gas-phase abstraction Ru(EtCp)(dmpd) + H → Ru(cyclo[C(CH2CH2)CHCHCHCH])(dmpd) + H2, dmpd: 2,4-dimethylpentadienyl; ωB97M-V//ωB97X-D3(BJ); ratio of the Eckart tunneling-corrected to the uncorrected rate constant for the highest TS at 100 °C: 1.6; ratio of the Eckart tunneling-corrected to the uncorrected rate constant for the highest TS at 200 °C: 1.4; ratio of the Eckart tunneling-corrected to the uncorrected rate constant for the highest TS at 300 °C: 1.3; ratio of the Eckart tunneling-corrected to the uncorrected rate constant for the highest TS at 400 °C: 1.2
oxidative addition reaction Ru(CH2CHCH2)2 + H2 → RuH2(CH2CHCH2)2 in the gas phase; ωB97M-V//ωB97X-D3(BJ); ratio of the Eckart tunneling-corrected to the uncorrected rate constant for the highest TS at 100 °C: 1; ratio of the Eckart tunneling-corrected to the uncorrected rate constant for the highest TS at 200 °C: 1; ratio of the Eckart tunneling-corrected to the uncorrected rate constant for the highest TS at 300 °C: 1; ratio of the Eckart tunneling-corrected to the uncorrected rate constant for the highest TS at 400 °C: 1
gas-phase reaction Hf(N(CH3)2)4 + cyclo[NHSiH2NHSiH2] → Hf(NHSiH2NHSiH2N(CH3)2)(N(CH3)2)3, second reactant: a molecular model of a silazane ring of two Si; surface modeled: silicon nitride; ωB97M-V//ωB97X-D3(BJ); ratio of the Eckart tunneling-corrected to the uncorrected rate constant for the highest TS at 100 °C: 1; ratio of the Eckart tunneling-corrected to the uncorrected rate constant for the highest TS at 200 °C: 1; ratio of the Eckart tunneling-corrected to the uncorrected rate constant for the highest TS at 300 °C: 1; ratio of the Eckart tunneling-corrected to the uncorrected rate constant for the highest TS at 400 °C: 1
gas-phase abstraction from Zn(C2H5)2 by OH to form Zn(C2H4)(C2H5) and H2O; ωB97M-V//ωB97X-D3(BJ); ratio of the Eckart tunneling-corrected to the uncorrected rate constant for the highest TS at 100 °C: 1; ratio of the Eckart tunneling-corrected to the uncorrected rate constant for the highest TS at 200 °C: 1; ratio of the Eckart tunneling-corrected to the uncorrected rate constant for the highest TS at 300 °C: 1; ratio of the Eckart tunneling-corrected to the uncorrected rate constant for the highest TS at 400 °C: 1
the gas-phase oxidative addition PtCl2(CO)2 + H2O → PtH(OH)Cl2(CO)2; ωB97M-V//ωB97X-D3(BJ); ratio of the Eckart tunneling-corrected to the uncorrected rate constant for the highest TS at 100 °C: 3.7; ratio of the Eckart tunneling-corrected to the uncorrected rate constant for the highest TS at 200 °C: 2.1; ratio of the Eckart tunneling-corrected to the uncorrected rate constant for the highest TS at 300 °C: 1.6; ratio of the Eckart tunneling-corrected to the uncorrected rate constant for the highest TS at 400 °C: 1.4
gas-phase ligand exchange SiH2Cl2 + SiH2Cl2 → SiHCl3 + SiH3Cl; ωB97M-V//ωB97X-D3(BJ); ratio of the Eckart tunneling-corrected to the uncorrected rate constant for the highest TS at 100 °C: 1; ratio of the Eckart tunneling-corrected to the uncorrected rate constant for the highest TS at 200 °C: 1; ratio of the Eckart tunneling-corrected to the uncorrected rate constant for the highest TS at 300 °C: 1; ratio of the Eckart tunneling-corrected to the uncorrected rate constant for the highest TS at 400 °C: 1
gas-phase reaction HfCp2Cl2 + cyclo[CH2SiH2CH2SiH2] → Hf(CH2SiH2CH2SiH2Cl)Cp2Cl, second reactant: a molecular model of a carbosilane ring of two Si; surface modeled: a low-k organosilicate; ωB97M-V//ωB97X-D3(BJ) (remark: another of the model's groups binds in the highest saddle, which may lie too low); ratio of the Eckart tunneling-corrected to the uncorrected rate constant for the highest TS at 100 °C: 1; ratio of the Eckart tunneling-corrected to the uncorrected rate constant for the highest TS at 200 °C: 1; ratio of the Eckart tunneling-corrected to the uncorrected rate constant for the highest TS at 300 °C: 1; ratio of the Eckart tunneling-corrected to the uncorrected rate constant for the highest TS at 400 °C: 1
bimolecular gas-phase insertion step SiH2 + Ta(CH3)3Cl2 → Ta(SiH2CH3)(CH3)2Cl2; ωB97M-V//ωB97X-D3(BJ); ratio of the Eckart tunneling-corrected to the uncorrected rate constant for the highest TS at 100 °C: 1; ratio of the Eckart tunneling-corrected to the uncorrected rate constant for the highest TS at 200 °C: 1; ratio of the Eckart tunneling-corrected to the uncorrected rate constant for the highest TS at 300 °C: 1; ratio of the Eckart tunneling-corrected to the uncorrected rate constant for the highest TS at 400 °C: 1